Simulation summary

Within CCSD(T)//ωB97X-D3(BJ), the gas-phase dissociative ionization e⁻ + C2F5Br → CF2Br + CF3⁺ + 2 e⁻ (parent molecule: bromopentafluoroethane) is found to have a thermochemical threshold energy at 0 K of 13.01 eV. Within B2GP-PLYP-D3(BJ)//ωB97X-D3(BJ), the gas-phase dissociative electron attachment e⁻ + AlMe2(dmp) → AlMe2 + dmp⁻ (dmp: 3-dimethylaminopropyl) (remark: not checked against measurements) is found to have a thermochemical threshold energy at 0 K of 4.41 eV. Within ωB97M-V//ωB97X-D3(BJ), the gas-phase ion-pair formation e⁻ + Ir(C5Me5)(CO) → Ir(C5Me5)⁻ + CO⁺ + e⁻ (remark: not checked against measurements; a ground state's spin is unsure) is found to have a thermochemical threshold energy at 0 K of 16.10 eV. the gas-phase dissociative ionization e⁻ + EtCOMe → CH3CO⁺ + C2H5 + 2 e⁻ (parent molecule: 2-butanone) was studied in CCSD(T)//ωB97X-D3(BJ), where its thermochemical threshold energy at 0 K equals 10.47 eV. the gas-phase ion-pair formation e⁻ + SeH(OiPr) → SeH⁻ + OiPr⁺ (rearranged) + e⁻ was studied in B2GP-PLYP-D3(BJ)//ωB97X-D3(BJ) (remark: not checked against measurements), where its thermochemical threshold energy at 0 K equals 5.74 eV. the gas-phase dissociative ionization e⁻ + Zr(NMe2)(OH) → Zr(NMe2) + OH⁺ + 2 e⁻ was studied in CCSD(T)//ωB97X-D3(BJ) (remark: not checked against measurements; a ground state's spin is unsure), where its thermochemical threshold energy at 0 K equals 18.33 eV. Within ωB97M-V//ωB97X-D3(BJ), the gas-phase dissociative electron attachment e⁻ + Hf(NH2)2(NMe2)2 → Hf(NH2)(NMe2)2⁻ + NH2 (remark: not checked against measurements) is found to have a thermochemical threshold energy at 0 K of 4.48 eV. the gas-phase dissociative electron attachment e⁻ + GaMe2(OSiH3) → GaMe2⁻ + SiH3O was studied in ωB97M-V//ωB97X-D3(BJ) (remark: not checked against measurements), where its thermochemical threshold energy at 0 K equals 3.90 eV.